Calculated properties

At the PBEsol level, Nb2CSn in P6_3/mmc (fixed Nb2CAs cell) shows a mean distance to the closest neighbouring atom of 2.303 Å and a mean distance between the tin site and the 6 closest atoms of 2.732 Å.